arsenic substituting for a threefold-coordinated silicon atom bonded to three nitrogen atoms close to the interface of SiO2 on Si3N4, 2.0 Å from interface 1 on the amorphous Si3N4 side / r2SCAN (remark: one site in one model; the glass itself may hold the carrier; the defect moves or rebonds away from this site; the same calculation in HSE06 missed its lab check) / thermodynamic charge-state transition energy (0/-2) measured from the valence band top of amorphous Si3N4 3.11 eV